* pyromorphite (lead chlorophosphate): r2SCANh a-axis lattice constant 10.031 angstrom, cell length c 7.303 angstrom; vs measured: a = 9.97, c = 7.32 Å (apatite)